[r2SCAN+rVV10] orthorhombic HgK₂Br₂Cl₂ (Pbam, orthorhombic): atomic volume = 30.1 Å³/atom
[r²SCAN] Ce6Pd13Cd4 (Im-3m): atomic volume = 20.6 Å³/atom